Compound, System, Functional, Remark, Passivation energy with respect to molecular H2 for EF at midgap of amorphous InGaZnO4 (exothermic < 0) [eV]
Al vacancy with 2 added H atoms near the amorphous Al2O3/amorphous InGaZnO4 interface, "depth in a-Al2O3 = 1.8 Å, relative to interface 1", HISS, one site in one model; not checked against measurements, -6.00